DFT results

Task: estimate the r²SCAN+rVV10 result for the coincidence interface of Si-terminated NiSi2(111) with Ta-terminated WC-type TaN(0001) (7:12 lattice match, 10.9° rotation, strains of -1% and -1% in TaN) (remark: the same calculation in r2SCAN missed its lab check; an idealized interface).
Answer: work of adhesion 4.09 J/m² and work of separation (each face keeping its interfacial atoms) 4.09 J/m²